{"formula": "CrOBr", "case": "nanosheet", "xc": "WC", "electron affinity χ [eV]": 4.61}
{"formula": "GaAsP₂", "case": "nanosheet", "xc": "WC", "remark": "doubtful", "electron affinity χ [eV]": 5.28}
{"formula": "Bi₂SeTe₂", "case": "nanosheet", "xc": "r2SCAN meta-GGA", "electron affinity χ [eV]": 4.56}
{"formula": "Zr₂SSe₃", "case": "nanosheet", "xc": "DFT (PBE)", "electron affinity χ [eV]": 5.54}
{"formula": "Hf2Zr3S10", "case": "sheet, +2.4% biaxial strain in its plane", "xc": "RPBE", "electron affinity χ [eV]": 5.02}
{"formula": "NbWReS6", "case": "sheet, +3.6% biaxial strain in its plane", "xc": "DFT (PBE)", "electron affinity χ [eV]": 4.92}
{"formula": "Sn₂TiZrS₈", "case": "nanosheet, biaxially strained in plane by -3%", "xc": "HSE06 hybrid DFT", "electron affinity χ [eV]": 6.02}
{"formula": "Ge₂PBr", "case": "nanosheet", "xc": "DFT-LDA", "electron affinity χ [eV]": 4.56}